Simulation summary

Calculations on TiV (I4_1/amd) (lattice fixed to that of TiNb) with LDA yield a density of electronic states g(E) within roughly 0.2 eV on either side of the Fermi level of 2.356 states/eV per atom and a maximum local spin moment of 0.000 Bohr magnetons. Calculations on CuAl (P-6m2) ([0001] axis strained uniaxially by -1.5%) with GGA-PBE yield a mean transverse strain ε_trans of 0.429 %. With GGA-PBE, we obtain for O3-sodium cobalt oxide (R-3m) (10 GPa) a relative change in volume ΔV/V0 of -6.134 %. With CHGNet 0.3.0 (machine-learned potential), we obtain for ordered In0.5Al0.5P0.5Sb0.5 (R3m) ((0001) biaxial strain, ε = -2%) (remark: doubtful: it relaxed to a cell whose proportions differ from the given one's by over 8%) an atomic volume of 26.1 Å^3/atom. Calculations on FeCo2Mn (Pmmm) (lattice fixed to that of FeCo2Pt) with GGA-PBE yield a density of electronic states g(E) within roughly 0.2 eV on either side of the Fermi level of 1.397 states/eV per atom, an average vF of 2.214 10⁵ m/s, an electron spin polarization in an energy window around EF of -15.42 % and a maximum local spin moment of 2.985 Bohr magnetons. With GGA-PBEsol, we obtain for PdSn (R-3m) a density of electronic states g(E) within roughly 0.2 eV on either side of the Fermi level of 0.552 states/eV per atom, an average vF of 6.778 10⁵ m/s and a ΔE relative to Pnma of 204.9 meV atom⁻¹. Calculations on Mg4CdS5 (R3m) (on the lattice of Mg4CdSe5) with r²SCAN yield a mh* (harmonic average over directions) of 0.695 m0. Calculations on rock salt zinc oxide (Fm-3m) with SCAN (remark: doubtful: it includes the strain energy of another functional's geometry) yield an E − EWZ of 111.3 meV atom⁻¹.